With DFT-r2SCAN, we obtain for W4B3 (C2/m) a formation energy of -0.2 eV/atom.
Calculations on Th2NiSi4Te2 (I4/mmm) with DFT-r2SCAN yield a formation energy of -0.7 eV/atom.